DFT results

HSE06 on r2SCAN geometries gives an O atom (bonded to 4 Zn; 2.89 Å from the defect) at interstitial H (charge -1; as a hydroxyl; nearest metals Zn at 2.3 Å, Zn at 2.5 Å, Zn at 2.6 Å, In at 2.7 Å and Zn at 3.0 Å) in a-InZnO (In:Zn = 1:3) (remark: such values missed their lab check; a learned potential made the glass; it may ionize in a larger cell; metals trap two of the electrons, and in HSE06 such forms are almost never as stable as charge +1) a ¹⁷O NMR quadrupolar coupling parameter C_Q of 2.63 MHz.